According to r²SCAN, orthorhombic LiNi$_{2}$O$_{4}$ in Imma has a largest atomic moment of 0.82 μB, a magnetisation of 0.18 T and a lead of parallel spins over the best other order of 2 meV per magnetic atom.
At the a constant relaxation time in r2SCAN with spin-orbit coupling level, monoclinic AgHgAsTe$_{3}$ in Cc (temperature: 300, doping: 20) shows a Seebeck coefficient with 10²⁰ electrons per cm³ at 300 K from the bands alone of -132 μV/K and a Seebeck coefficient with 10²⁰ holes per cm³ at 300 K from the bands alone of 125 μV/K.
According to GGA-PBE, hexagonal Ti$_{3}$NbSn$_{2}$B$_{4}$ in P$\bar{6}$m2 has a net moment of 0.00 μB per atom.
At the HSE level, Th2AsON in Cmme shows an energy of formation of -2.42 eV per atom.
At the r²SCAN level, triclinic Gd$_{2}$AuScO$_{6}$ in P$\bar{1}$ shows a volume of 13.2 Å³ per atom.
According to r²SCAN, tetragonal Sc$_{2}$MgCu$_{2}$ in P4/mbm has a bulk modulus of 79 GPa.
According to r²SCAN, orthorhombic CaSc$_{2}$O$_{4}$ in Cmcm has an energy of formation of -3.68 eV per atom.
At the HSEsol level, rhombohedral Ba$_{3}$BiO$_{3}$Br$_{3}$ in R3m shows a volume of 27.7 Å³ per atom.
According to PBEsol+DMFT at 600 K, paramagnetic, monoclinic Mn$_{2}$As$_{2}$O$_{5}$ in C2 (double counting: following, kelvin: 600) has a gap of the paramagnet by DMFT of 4.3 eV, a paramagnet's largest lasting local moment along one axis by DMFT of 4.8 μB and a largest instantaneous local moment along one axis by DMFT of 4.85 μB.
According to r2SCAN+U, monoclinic CaFe$_{2}$O$_{4}$ in P2$_{1}$ has a volume of 13.9 Å³ per atom.
When B2O3 (amorphous) is measured, the density is 1812 kg/m³ (298 K). When B2O3 (phase not stated) is measured, the cohesive energy is 6.467 eV per atom (heats of formation). According to GGA-PBE, B2O3 in R-3c has a density of 3.64 g/cm³, an energy above competing phases of 833 meV/atom and a cohesive energy of 5.91 eV/atom.
According to r²SCAN, orthorhombic BiRhTe in Pca2$_{1}$ has a volume of 23.6 Å³ per atom.
At the r²SCAN level, tetragonal ZrMnIr$_{2}$ in P4/mmm shows a largest atomic moment of 3.91 μB, a magnetisation of 0.00 T, a size of the spin polarisation at Fermi level of 0.0 % and a lead of parallel spins over the best other order of -122 meV per magnetic atom.
At the r²SCAN level, monoclinic TmMn$_{6}$GaGe$_{5}$ in Cm (remark: 4f moments left out) shows a net moment of 0.00 μB per atom.
According to PBE0, TlNiCl3 in Pm-3m has a volume of 22.9 Å³ per atom.
At the r²SCAN level, triclinic Ba$_{3}$Cu$_{5}$O$_{10}$ in P$\bar{1}$ shows a largest atomic moment of 0.50 μB, a magnetisation of 0.00 T, a size of the spin polarisation at Fermi level of 0.0 % and a lead of parallel spins over the best other order of -5 meV per magnetic atom.
According to r²SCAN, tetragonal Cu$_{3}$Be$_{2}$Zn in P4/mmm has an energy of formation of -0.11 eV per atom.
According to r²SCAN, tetragonal AgCs2F6Mn in I4/mmm, No. 139 has a volume of 17.4 Å³ per atom.
At the r²SCAN level, CeCu3Mn4O12 in Im-3 shows an energy of formation of -1.93 eV per atom.
At the GGA-PBE level, orthorhombic Ba$_{2}$InBSe$_{5}$ in Pmc2$_{1}$ shows a net moment of 0.00 μB per atom.
According to HSE, hexagonal KYS$_{2}$ in P6$_{3}$/mmc has a calculated least direct gap of 4.01 eV.
At the r2SCAN+rVV10 level, alpha-Mg$_{3}$Bi$_{2}$ in P$\bar{3}$m1 shows a volume of 27.6 Å³ per atom.
At the GGA-PBE level, tetragonal Cs$_{4}$NiAg$_{2}$O$_{2}$ in I4/mmm shows a net moment of 0.00 μB per atom.
According to r²SCAN, Rb2ReO4 in C2/m has a volume of 20.4 Å³ per atom.